{"formula": "reaction 1/2 [RuF5]2(g) + 5/2 HCOOH(g) → Ru(s) + 5/2 CO2(g) + 5 HF(g)", "xc": "rev-vdW-DF2", "remark": "this method missed its lab check, putting depositions too far uphill", "reaction energy (electronic) [eV]": -3.44, "free energy of reaction, ΔGr, at 200 °C and a partial pressure of 1 bar for each gas [eV]": -6.45, "free energy of reaction, ΔGr, at 300 °C and a partial pressure of 1 bar for each gas [eV]": -7.04, "free energy of reaction, ΔGr, at 400 °C and a partial pressure of 1 bar for each gas [eV]": -7.62}